Simulation summary

formula	case	functional	remark	(1−/1+) thermodynamic transition level below the conduction band edge [eV]
F on O's site in amorphous InGaZnO4 of low density (5.53 g/cm³)	at an O site originally bonded to Ga at 1.85 Å, Zn at 1.87 Å, Zn at 1.97 Å	r2SCAN	a learned potential made the glass; not checked against measurements; one site in one model; in a larger cell the conduction band may take its electrons; includes a lasting rearrangement of the glass	-1.03